Computed values

Task: estimate the r2SCAN meta-GGA result for Co2VO6 [P-31m, #162].
Answer: modulus of rigidity 142 GPa and E-modulus 364 GPa